First-principles data

According to r²SCAN, MgPd5P in P4/mmm (remark: not checked against measurements) has a ρλ along the a axis at constant λ of 21.7 ×10⁻¹⁶ Ω m², a product of bulk resistivity and electron mean free path for current along c, with constant mean free path of 13.9 ×10⁻¹⁶ Ω m² and a (ρ₀λ)_avg, average over transport directions, constant mean free path of 18.3 ×10⁻¹⁶ Ω m².